Simulation summary

Compound	Space group	Functional	Permittivity at 633 nm (ε1)	Permittivity at 633 nm (ε2)
RhPdZn4	C2/m	DFT (r2SCAN)	-5.5	13
Ag7Au3Sb	P3m1	DFT (r2SCAN)	-15	11
CrAg7	Fm-3m	DFT (r2SCAN)	-15	8.7
rock-salt InP	Fm-3m, cubic	DFT (r2SCAN)	21	5.5
CaMgCu2Si2	P-3m1	DFT (r2SCAN)	1.2	6.9
Zr4NiN2	Cmcm, orthorhombic	DFT (r2SCAN)	2.4	16
La4Pt2I3	P-3m1, trigonal	r2SCAN+rVV10	1.5	5.6
CrHfN2	R-3m, rhombohedral	DFT (r2SCAN)	2.8	4.2
Y2Mg	P4/mmm, tetragonal	DFT (r2SCAN)	0.25	14
V2CP MAX phase	-	DFT (r2SCAN)	2.3	20
YScS	P3m1, trigonal	DFT (r2SCAN)	3.4	11
La2Al17	R-3m, rhombohedral	DFT (r2SCAN)	-37	33